{"formula": "Na2HgCl4", "sg": "Pbam", "case": "S on Cl's site", "xc": "r²SCAN+rVV10, against HSE06's band edges", "defect's donor level, below the conduction-band bottom [eV]": 2.37, "dopant's acceptor level above the valence-band top [eV]": 1.30, "defect's deepest level, from the nearer band edge [eV]": 1.30}
{"formula": "CsCuAu2S2", "sg": "C2/m", "case": "H at an interstitial site (H_{i})", "xc": "r²SCAN+rVV10, against HSE06's band edges", "defect's donor level, below the conduction-band bottom [eV]": 1.48, "defect's acceptor level, above the valence-band top [eV]": 1.33, "defect's deepest level, from the nearer band edge [eV]": 0.74}
{"formula": "Cs2Zn3S4", "sg": "Ibam", "case": "P on S's site", "xc": "r²SCAN, against HSE06's band edges", "defect's donor level, below the conduction-band bottom [eV]": 2.80, "dopant's acceptor level above the valence-band top [eV]": 1.52, "defect's deepest level, from the nearer band edge [eV]": 1.52}
{"formula": "Li2Po", "sg": "Fm-3m", "case": "interstitial H", "xc": "r²SCAN, against HSE06's band edges", "defect's donor level, below the conduction-band bottom [eV]": 1.45, "defect's acceptor level, above the valence-band top [eV]": 1.19, "defect's deepest level, from the nearer band edge [eV]": 1.19}
{"formula": "LaCuS2", "sg": "P21/c", "case": "H at an interstitial site (H_{i})", "xc": "r²SCAN, against HSE06's band edges", "defect's donor level, below the conduction-band bottom [eV]": 1.09, "interstitial hydrogen's acceptor level above the valence-band top [eV]": 1.11, "defect's deepest level, from the nearer band edge [eV]": 1.09}
{"formula": "PbICl", "sg": "P4/nmm", "case": "interstitial H", "xc": "r²SCAN+rVV10, against HSE06's band edges", "defect's donor level, below the conduction-band bottom [eV]": 1.22, "interstitial hydrogen's acceptor level above the valence-band top [eV]": 2.26, "defect's deepest level, from the nearer band edge [eV]": 1.22}
{"formula": "CsBa3(N3)Te3", "sg": "P2/m", "case": "H at an interstitial site (H_{i})", "xc": "r²SCAN, against HSE06's band edges", "defect's donor level, below the conduction-band bottom [eV]": 1.45, "defect's acceptor level, above the valence-band top [eV]": 1.40, "defect's deepest level, from the nearer band edge [eV]": 1.11}
{"formula": "K2ZnF4", "sg": "I4/mmm", "case": "Ca on K's site", "xc": "r²SCAN, against HSE06's band edges", "defect's donor level, below the conduction-band bottom [eV]": 0.94, "defect's deepest level, from the nearer band edge [eV]": 0.94}
{"formula": "CuAlTe2", "sg": "Cmmm", "case": "H at an interstitial site (H_{i})", "xc": "r²SCAN, against HSE06's band edges", "defect's donor level, below the conduction-band bottom [eV]": 1.01, "interstitial hydrogen's acceptor level above the valence-band top [eV]": 0.62, "defect's deepest level, from the nearer band edge [eV]": 0.62}
{"formula": "BaMg2Sb2", "sg": "Pnma", "case": "interstitial H", "xc": "r²SCAN, against HSE06's band edges", "defect's donor level, below the conduction-band bottom [eV]": 0.83, "interstitial hydrogen's acceptor level above the valence-band top [eV]": 0.47, "defect's deepest level, from the nearer band edge [eV]": 0.47}
{"formula": "CsAgAu2S2", "sg": "C2/m", "case": "H at an interstitial site (H_{i})", "xc": "r²SCAN+rVV10, against HSE06's band edges", "defect's donor level, below the conduction-band bottom [eV]": 1.30, "defect's acceptor level, above the valence-band top [eV]": 1.34, "defect's deepest level, from the nearer band edge [eV]": 1.03}
{"formula": "Bi2Mg3Cl12", "sg": "P312", "case": "Li at the Mg position (LiMg)", "xc": "r²SCAN+rVV10, against HSE06's band edges", "defect's donor level, below the conduction-band bottom [eV]": 4.60, "dopant's acceptor level above the valence-band top [eV]": 0.97, "defect's deepest level, from the nearer band edge [eV]": 0.97}
{"formula": "NaAcPo2", "sg": "R-3m", "case": "H at an interstitial site (H_{i})", "xc": "r²SCAN+rVV10, against HSE06's band edges", "defect's donor level, below the conduction-band bottom [eV]": 1.26, "interstitial hydrogen's acceptor level above the valence-band top [eV]": 0.67, "defect's deepest level, from the nearer band edge [eV]": 0.67}
{"formula": "ReTeSe", "sg": "P-1", "case": "H at an interstitial site (H_{i})", "xc": "r²SCAN+rVV10, against HSE06's band edges", "defect's donor level, below the conduction-band bottom [eV]": 0.13, "interstitial hydrogen's acceptor level above the valence-band top [eV]": 1.07, "defect's deepest level, from the nearer band edge [eV]": 0.13}
{"formula": "Sr3Sb2O3", "sg": "P63", "case": "H at an interstitial site (H_{i})", "xc": "r²SCAN, against HSE06's band edges", "defect's donor level, below the conduction-band bottom [eV]": 1.10, "interstitial hydrogen's acceptor level above the valence-band top [eV]": 1.18, "defect's deepest level, from the nearer band edge [eV]": 1.10}
{"formula": "Na2ThTe3", "sg": "C2/m", "case": "H at an interstitial site (H_{i})", "xc": "r²SCAN+rVV10, against HSE06's band edges", "defect's donor level, below the conduction-band bottom [eV]": 1.30, "interstitial hydrogen's acceptor level above the valence-band top [eV]": 0.98, "defect's deepest level, from the nearer band edge [eV]": 0.98}
{"formula": "K2Tl10U3O15", "sg": "Cm", "case": "N on O's site", "xc": "r²SCAN, against HSE06's band edges", "defect's donor level, below the conduction-band bottom [eV]": 2.08, "dopant acceptor level above the valence-band top [eV]": 0.85, "defect's deepest level, from the nearer band edge [eV]": 0.85}
{"formula": "chalcopyrite AgAlS2", "sg": "I-42d", "case": "P at the S position (PS)", "xc": "r²SCAN, against HSE06's band edges", "defect's donor level, below the conduction-band bottom [eV]": 2.69, "dopant acceptor level above the valence-band top [eV]": 1.55, "defect's deepest level, from the nearer band edge [eV]": 1.55}
{"formula": "Li5SiN3", "sg": "C2221", "case": "C at the N position (CN)", "xc": "r²SCAN, against HSE06's band edges", "defect's donor level, below the conduction-band bottom [eV]": 3.63, "dopant's acceptor level above the valence-band top [eV]": 1.78, "defect's deepest level, from the nearer band edge [eV]": 1.78}
{"formula": "K2Tc3Se6", "sg": "C2/c", "case": "interstitial H", "xc": "r²SCAN, against HSE06's band edges", "defect's donor level, below the conduction-band bottom [eV]": 0.27, "defect's deepest level, from the nearer band edge [eV]": 0.27}
{"formula": "CsCu3S2", "sg": "P-3m1", "case": "H at an interstitial site (H_{i})", "xc": "r²SCAN+rVV10, against HSE06's band edges", "defect's donor level, below the conduction-band bottom [eV]": 2.07, "defect's acceptor level, above the valence-band top [eV]": 1.55, "defect's deepest level, from the nearer band edge [eV]": 1.05}
{"formula": "Rb2SnO3", "sg": "Cmcm", "case": "H at an interstitial site (H_{i})", "xc": "r²SCAN, against HSE06's band edges", "defect's donor level, below the conduction-band bottom [eV]": 0.30, "interstitial hydrogen's acceptor level above the valence-band top [eV]": 3.63, "defect's deepest level, from the nearer band edge [eV]": 0.30}
{"formula": "RbI2", "sg": "P4/mmm", "case": "H at an interstitial site (H_{i})", "xc": "r²SCAN+rVV10, against HSE06's band edges", "defect's donor level, below the conduction-band bottom [eV]": 1.17, "interstitial hydrogen's acceptor level above the valence-band top [eV]": 2.23, "defect's deepest level, from the nearer band edge [eV]": 1.06}
{"formula": "Pb3Ta4O13", "sg": "R3m", "case": "Pt at the Ta position (PtTa)", "xc": "r²SCAN, against HSE06's band edges", "defect's donor level, below the conduction-band bottom [eV]": 3.31, "defect's acceptor level, above the valence-band top [eV]": 0.88, "defect's deepest level, from the nearer band edge [eV]": 1.01}
{"formula": "Mg3PN", "sg": "Pnma", "case": "C at the N position (CN)", "xc": "r²SCAN+rVV10, against HSE06's band edges", "defect's donor level, below the conduction-band bottom [eV]": 2.24, "defect's acceptor level, above the valence-band top [eV]": 0.70, "defect's deepest level, from the nearer band edge [eV]": 0.70}
{"formula": "Ba2AsI", "sg": "R-3m", "case": "H at an interstitial site (H_{i})", "xc": "r²SCAN+rVV10, against HSE06's band edges", "defect's donor level, below the conduction-band bottom [eV]": 0.55, "defect's acceptor level, above the valence-band top [eV]": 1.26, "defect's deepest level, from the nearer band edge [eV]": 0.55}
{"formula": "MgZnSe2", "sg": "Pna21", "case": "Li at the Mg position (LiMg)", "xc": "r²SCAN+rVV10, against HSE06's band edges", "defect's donor level, below the conduction-band bottom [eV]": 3.12, "dopant's acceptor level above the valence-band top [eV]": 0.62, "defect's deepest level, from the nearer band edge [eV]": 0.62}
{"formula": "PbTiO3", "sg": "R-3", "case": "Al on Ti's site", "xc": "r²SCAN+rVV10, against HSE06's band edges", "defect's donor level, below the conduction-band bottom [eV]": 3.05}
{"formula": "BaCu2S2", "sg": "C2/m", "case": "H at an interstitial site (H_{i})", "xc": "r²SCAN, against HSE06's band edges", "defect's donor level, below the conduction-band bottom [eV]": 1.12, "interstitial hydrogen's acceptor level above the valence-band top [eV]": 0.56, "defect's deepest level, from the nearer band edge [eV]": 0.56}
{"formula": "KBa3(N3)Te3", "sg": "P2/m", "case": "H at an interstitial site (H_{i})", "xc": "r²SCAN, against HSE06's band edges", "defect's donor level, below the conduction-band bottom [eV]": 1.21, "defect's acceptor level, above the valence-band top [eV]": 1.24, "defect's deepest level, from the nearer band edge [eV]": 1.21}
{"formula": "BaCu2Te2", "sg": "Pnma", "case": "H at an interstitial site (H_{i})", "xc": "r²SCAN+rVV10, against HSE06's band edges", "defect's donor level, below the conduction-band bottom [eV]": 1.11, "interstitial hydrogen's acceptor level above the valence-band top [eV]": 0.45, "defect's deepest level, from the nearer band edge [eV]": 0.45}
{"formula": "CsAlS2", "sg": "C2/c", "case": "P at the S position (PS)", "xc": "r²SCAN+rVV10, against HSE06's band edges", "defect's donor level, below the conduction-band bottom [eV]": 3.88, "dopant's acceptor level above the valence-band top [eV]": 2.02, "defect's deepest level, from the nearer band edge [eV]": 2.02}